DFT results

When the (11-20) surface of ferroelectric LiNbO3 [R3c] (10.4 Å film) is calculated with PET-OMAD-S (machine-learned potential), the surface energy per unit area is 1.1 J/m^2.
When the (010) surface of CaCd2C3N6 [C2/m] (16.0 Å thick film) is calculated with DFT (LDA) (remark: doubtful: it includes the strain energy of another functional's geometry), the surface energy per unit area is 0.7 J/m^2.
When the (11-20) surface of CdSnAs2 [R-3m] (8.0 Å thick film) is calculated with optB88-vdW (remark: doubtful: it includes the strain energy of another functional's geometry), the surface energy per unit area is 0.5 J/m^2.
When the (001) surface of rutile SnO2 [P42/mnm] (8.0 Å thick film) is calculated with vdW-DF-cx (remark: doubtful: it includes the strain energy of another functional's geometry), the surface energy per unit area is 2.2 J/m^2.
We ran DFT (LDA) on the (010) surface of Ta2NbCN2 [Amm2] (4.6 Å film) (remark: doubtful: it includes the strain energy of another functional's geometry) and found that its surface energy per unit area is 3.8 J/m^2.
When the (010) surface of IrGe [Pnma] (3.6 Å film) is calculated with DFT-PBEsol, the surface energy per unit area is 1.4 J/m^2.
We ran MACE-MPA-0+D3(BJ) (machine-learned potential) on the (0001) surface of YbMg2Sb2 [P-3m1] (7.4 Å thick film) and found that its surface energy per unit area is 0.8 J/m^2.
When the (100) surface of Ga2AlNAs2 [Imm2] (7.4 Å film) is calculated with PBE+D3(BJ) (remark: doubtful: it includes the strain energy of another functional's geometry), the surface energy per unit area is 0.8 J/m^2.
We ran DFT-PBEsol on the (010) surface of ordered BiSbSe1.5Te1.5 [C2/m] (4.2 Å thick film) and found that its surface energy per unit area is 0.3 J/m^2.
When the (100) surface of HfNi2Si2 [I4/mmm] (3.8 Å film) is calculated with DFT-PBE, the surface energy per unit area is 2.0 J/m^2.
When the (010) surface of TiSi2 [Immm] (11.9 Å thick film) is calculated with DFT-PBEsol (remark: doubtful: it includes the strain energy of another functional's geometry), the surface energy per unit area is 2.1 J/m^2.
We ran DFT-r2SCAN on the (11-20) surface of InGaAlAs3 [P3m1] (8.2 Å thick film) and found that its surface energy per unit area is 0.6 J/m^2.